Task: estimate the the study of doping limits (r2SCAN, against HSE06's band edges) result for HgSc2HfS6 (mercury scandium hafnium sulfide) in #12.
Answer: p-type doping limit above the valence-band top 0.92 eV, n-type doping limit below the conduction-band bottom 0.88 eV and lower doping limit 0.88 eV

Task: estimate the DFT-PBEsol result for a neutral missing nitrogen atom (V_N) in Ti11Mo5N15 (titanium molybdenum nitride) in #99.
Answer: change of the net moment by a vacancy 0.00 μB

Task: estimate the r2SCAN+rVV10 result for KYO2 (potassium yttrium oxide) in #166.
Answer: net moment 0.00 μB/atom

Task: estimate the r2SCAN+U result for triclinic bismuth nickelate.
Answer: net moment 0.00 μB/atom